1. Al6TeO12 in R-3: DFT-r2SCAN total magnetic moment per atom 0.00 μB per atom